Simulation summary

- W_Ni in a-Ni$_{50}$Ta$_{50}$, averaged over sites: r2SCAN (remark: not checked against measurements; a learned potential made the glass; only 1 site gave a value; sites were chosen for an easy hop of the host's atom) hopping barrier to a neighbouring vacant Ni site 2.53 eV